Within r2SCAN + transition-state theory with r2SCAN vibrations, AuAl [P2₁/m, monoclinic] (Au excess of 0.2 at.%, monoclinic cell setting with β = 92°) (remark: this method missed its lab check on diffusion in compounds; a lower path may exist) is found to have a Arrhenius activation energy at 300 °C of the net-transport (not tracer) diffusivity of Au (across (100)) of 1.09 eV, a log10 of the net-transport (not tracer) diffusivity of Au in cm²/s at 100 °C (across (100)) of -19.4, a log10 of the net-transport (not tracer) diffusivity of Au in cm²/s at 300 °C (across (100)) of -14.2, a log10 of the net-transport (not tracer) diffusivity of Au in cm²/s at 400 °C (across (100)) of -12.8, a frequency factor D_0 for net diffusive transport of gold along the normal to (100) (non-tracer) of 3e-05 cm²/s and an activation volume of the net-transport (not tracer) diffusivity of Au (across (100)) of 0.72 atomic volumes.